Calculated properties

hybrid DFT (HSE06) predicts that Ni on Ti's site in tetragonal SrTiO3 [I4/mcm] (charge -2, spin 1, about C4h symmetry, nucleus: Ti with 6 O at 1.82 to 2.05 Å, 3.85 Å from the atom with the most spin, mean of 6 alike) (remark: hardly checked against measurements for such a metal; some of the distortion may be the host's own) has a principal ⁴⁷Ti hyperfine value (smallest in size) of -1.86 MHz, a principal ⁴⁷Ti hyperfine value (middle in size) of -1.87 MHz, a principal ⁴⁷Ti hyperfine value (largest in size) of -2.81 MHz and a core-polarization part of the isotropic ⁴⁷Ti hyperfine coupling of 0.33 MHz.